Computed values

Nb2N [No. 162], interstitial Zn (Zn_i) diffusion; r2SCAN meta-GGA; net atomic charge of Zn from Bader analysis, lowest-energy state -1.07 e; Zn magnetic moment in the lowest-energy configuration 0 μ_B; defect-induced volume change upon relaxation, lowest-energy state 17.1 Å³; closest Zn-Nb contact in the lowest-energy structure 2.37 Å; closest Zn-N contact in the lowest-energy structure 2.72 Å
zincblende ZnSe [No. 216], complex of substitutional In on the Zn site and a missing Se atom, charge -1, atom: Zn with 1 Zn at 2.48 Å and 3 Se at 2.51 to 2.90 Å, 2.0 Å from the defect; r2SCAN meta-GGA; net Bader charge on Zn in the ground state 0.45 e; shift in the QTAIM atomic charge of Zn from its value in the defect-free crystal -0.35 e
hydroxylated wz-ZnO(0001) (5.6 μ-OH nm⁻²), surface Zn atom (bonded to 3 O, and to I of the adsorbate; 1.2 Å below the adsorbate-free surface's top heavy atom; one of 2 alike) beside reacted SiH2I2 (split into SiH2 (on O) and 2 × I (on Zn)), θ = 0.92 nm⁻²; r2SCAN on r2SCAN+rVV10 geometries (remark: the slab has an unscreened polarization field; other products may be lower); net Bader charge of the zinc atom in the ground state 1.16 e; QTAIM charge of Zn in the presence of the core hole, including the hole's charge 1.70 e; CLS_max − CLS_min for Zn 2p3/2 over like atoms (initial state) 0.17 eV
sphalerite (ZnS), complex of substitutional Ag on the Zn site and a missing S atom, charge +1, atom: Zn with 3 S at 2.24 to 2.26 Å, 2.9 Å from the defect; r2SCAN meta-GGA; net Bader charge on Zn in the ground state 0.91 e; shift in the QTAIM atomic charge of Zn from its value in the defect-free crystal -0.03 e